compound  case  theory  remark  quadrupole coupling C_Q of ¹⁷O [MHz]
amorphous InGaZnO4 quenched at 3 K/ps  O atom (bonded to 1 In, 1 Ga and 1 Zn; to 2 In and 1 Ga without the defect; 2.01 Å from the defect) at an O vacancy holding one H (charge +1; as H on metal; the missing O was bonded to 2 In and 1 Zn; nearest metals Zn at 2.1 Å, In at 2.1 Å, In at 2.1 Å, Ga at 3.0 Å and Zn at 3.5 Å)  HSE06 on r²SCAN geometries  such values missed their lab check; a learned potential made the glass  2.85